First-principles data

Task: estimate the HSE06 on r2SCAN geometries result for an In atom (bonded to 5 O and 1 H; to 6 O without the defect; 1.97 Å from the defect) at an O vacancy holding one H (charge +1; as H on metal; the missing O was bonded to 2 In and 2 Ga; nearest metals Ga at 1.8 Å, In at 2.1 Å, Ga at 2.3 Å, In at 2.5 Å and In at 3.6 Å) in amorphous InGaZnO4 cooled from the melt at 270 K/ps (remark: such values missed their lab check, which had only other elements; a learned potential made the glass).
Answer: ¹¹⁵In quadrupolar coupling constant C_Q 112 MHz